Computed values

- MgAl2Te4 (R-3m, no. 166): optB88-vdW density 4.42 g cm⁻³, ΔE vs. competing phases 38 meV atom⁻¹
- TaMo2Te5I (Pmmn, no. 59): r²SCAN+rVV10 density 7.99 g cm⁻³, atomisation energy per atom 4.14 eV/atom
- Zn4Te3Se (P-43m): r²SCAN+rVV10 density 5.63 g cm⁻³, ΔE vs. competing phases 18 meV atom⁻¹, atomisation energy per atom 2.71 eV/atom
- AcNbO4 (P21/c, no. 14): r²SCAN+rVV10 density 6.80 g cm⁻³, ΔE vs. competing phases 72 meV atom⁻¹, atomisation energy per atom 7.06 eV/atom